According to DFT-r2SCAN, an In atom (bonded to 5 O; to 6 O without the defect; 2.42 Å from the defect) at an O vacancy holding two H (charge 0; as two H on metals; the missing O was bonded to 3 In and 1 Zn; nearest metals In at 2.1 Å, In at 2.3 Å, Zn at 2.3 Å, In at 2.4 Å and Zn at 2.9 Å) in InGaZnO$_{4}$ in the amorphous state (remark: such values missed their lab check, which had only other elements; a learned potential made the glass; includes a lasting rearrangement of the glass) has an indium-115 quadrupolar coupling C_Q of -163 MHz and an asymmetry η$_{Q}$ of the quadrupole coupling tensor of 0.58.